## wurtzite GaN (P63mc), +1.5% biaxial strain in the (0001) plane, other dimensions held
GFN1-xTB (tight binding) results
strain energy E$_s$: 4.193 meV/atom
⟨σ$_∥$⟩ (tension positive): 3.333 GPa

## ordered Cd$_{0.5}$Zn$_{0.5}$S$_{0.75}$Se$_{0.25}$ (P3m1, trigonal)
PBE+D3(BJ) results
average volume per atom: 23 Å³/atom

## InLiO$_2$ (P-6m2, hexagonal), P = 4 GPa, initial space group P3m1
WC results
ΔH relative to P-6m2: 0.020 meV/atom

## Bi2FeAlS6 (R3)
rSCAN results
remark: doubtful: it includes the strain energy of another functional's geometry
formation energy from the elements: -0.6 eV per atom

## WHf$_4$ (P-3m1, trigonal), at 0.5 GPa
DFT-LDA results
lattice parameter a: 3.092 Å
unit-cell edge length c: 23.89 Å
ρ$_{calc}$: 15.08 g/cm^3
average nearest-neighbor distance: 2.930 Å
average distance from the W site to its 12 nearest neighbors: 2.916 Å

## Ni$_2$VSc (P4/mmm, tetragonal)
SevenNet-l3i5 (machine-learned potential) results
lowest ω$_{opt}$(Γ) (< 0 if imaginary): 149.7 cm^-1

## KLiO8Cl2 (R-3m), at 5 GPa
LAK results
calculated E$_{gap}$: 6.9 eV

## PbZrO3 (Amm2), -3% biaxial strain in the (001) plane
DFT (PBE) results
hole conductivity effective mass (directional harmonic mean): 0.592 m₀
strain energy E$_s$: 22.52 meV/atom
⟨σ$_∥$⟩ (tension positive): -7.982 GPa

## ordered Mg$_{0.5}$Cd$_{0.5}$Te (P3m1, trigonal)
r2SCAN meta-GGA results
calculated min. direct gap: 1.909 eV

## WVN$_2$ (Amm2, orthorhombic), uniaxial strain ε = -1.5% along [001]
DFT (PBE) results
calculated E$_{gap}$: 0.0 eV

## ordered LiTa$_{0.5}$Nb$_{0.5}$O$_3$ (P4/m, tetragonal), at 5 GPa
DFT (PBE) results
relative volume change: -3.153 %

## HfMg$_2$GeO$_6$ (R3, rhombohedral), at 4 GPa
DFT (PBEsol) results
lattice parameter a: 5.102 Å
unit-cell edge length c: 13.64 Å
ρ$_{calc}$: 6.411 g/cm^3
average nearest-neighbor distance: 1.940 Å
average distance from the Mg site to its 6 nearest neighbors: 2.094 Å